1. Ag3CdIn4 (R-3m): r2SCAN+rVV10 volume 21 Å³/atom
2. Pb₂Se₅ (lead selenide) (P2₁2₁2): r2SCAN+rVV10 formation energy -0.3 eV/atom
3. LiB (lithium boride) (Fd3̄m): DFT (r2SCAN) net magnetic moment 0.0 μB/atom
4. olivine-type LiNiPO₄, (120) facet: r2SCAN+U surface energy 1.0 J/m2
5. Ti₃O₄ (titanium oxide) (Pnma): DFT (r2SCAN) shear modulus 166 GPa, Young's modulus 413 GPa
6. ScMo₂B₄P (P6̄m2): DFT (r2SCAN) net magnetic moment 0.0 μB/atom
7. Pd₅CdS (palladium cadmium sulfide) (P4/mmm): DFT (r2SCAN) formation energy -0.3 eV/atom
8. Si₂(CN₂)N₂ (Cc): r2SCAN+rVV10 bulk modulus 60 GPa
9. TlBaYSi₃O₉ (P1̄): DFT (r2SCAN) formation energy -3.1 eV/atom
10. RuO₂ (ruthenium oxide) (P4₂/mnm): DFT (r2SCAN) density 7.03 g/cm³, energy above competing phases -206 meV/atom, states at Fermi level 0.38 per eV per atom; vs experimental value: density 7.05 g/cm³ (tetragonal, 298 K)
11. Ti₅O₉(SO₄) (P1̄): hybrid DFT (HSE06) calculated least direct gap 4.30 eV, density 3.61 g/cm³, energy above competing phases 71 meV/atom
12. Y₈ZnHf₇N₁₆ (yttrium zinc hafnium nitride) (R3̄m): DFT (r2SCAN) contrast of the reflectance between polarisations at 633 nm 8 points, redness a* less yellowness b* 33
13. RbKNi₄Co₂O₁₂ (C2/m), temperature: 300, mass of: K, mass: 85.5: Boltzmann equation in r2SCAN+U, with K's mass set to 85.5 share of the lattice thermal conductivity that is tunnelling between modes at 300 K by the Boltzmann equation in r2SCAN+U, with one element's mass changed 1.42 %, share of the heat-carrying phonons' scattering that is by four-phonon collisions at 300 K by the Boltzmann equation in r2SCAN+U, with one element's mass changed 6.6 %, free path beyond which half of the heat is carried at 300 K by the Boltzmann equation in r2SCAN+U, with one element's mass changed 49.9 nm, lattice thermal conductivity along a at 300 K by the Boltzmann equation in r2SCAN+U, with one element's mass changed 68.45 W/(m K), lattice thermal conductivity along b at 300 K by the Boltzmann equation in r2SCAN+U, with one element's mass changed 59.69 W/(m K), lattice thermal conductivity along c at 300 K by the Boltzmann equation in r2SCAN+U, with one element's mass changed 5.76 W/(m K)
14. ZnPtO₂ (zinc platinum oxide) (P4₂/mmc): DFT (r2SCAN) net magnetic moment 0.0 μB/atom
15. Ti₃InO (titanium indium oxide) (Cmcm): phonons alone in r2SCAN, at 300 K mean free path of electrons at 300 K in r2SCAN, with any correction for spin-orbit coupling 4.4 nm, phonon-limited resistivity at 300 K 57.32 μΩ cm
16. Sr2Ca3Si5 (Cmcm): DFT (r2SCAN) ratio of the second-greatest to the greatest of the three principal plasma energies 0.71, share of sunlight that a flat surface absorbs 63 %, transmittance of daylight through a film 10 nm thick 34 %, plasmonic quality −ε1/ε2 at 250 nm 0.33, reflectance at 250 nm 46 %, contrast of the reflectance between polarisations at 250 nm 13 points
17. Zn₂SnSiN₄ (Pmn2₁): hybrid DFT (HSE06) lattice thermal conductivity in its best direction at 300 K by the Boltzmann equation in HSE06 43.23 W/(m K)
18. BeSi3B21As3 (P1): r2SCAN+rVV10 density 3.21 g/cm³, cohesive energy 5.69 eV/atom, states at Fermi level 0.042 per eV per atom
19. ZnAl2B6 (P6/mmm), (0001) surface: r2SCAN+rVV10 work function 4.8 eV
20. CdZn(CN2)2 (I212121): hybrid DFT (HSE06) formation energy 0.0 eV/atom
21. BaGd₂O₄ (barium gadolinium oxide) (Pnma): HSE06, on the structure from r2SCAN electronic permittivity 3.95
22. kieserite-type CoSeO₄·H₂O: r2SCAN+U calculated band gap 3.5 eV
23. La₄Sc₃AlO₁₂ (lanthanum scandium aluminum oxide) (P2₁/c): DFT (r2SCAN) static dielectric constant 29
24. cubic Th3P4-type Ti₃N₄, carriers: holes: full matrix elements in PBEsol, on HSE06's bands hole mobility from full matrix elements 10 cm²/(V s)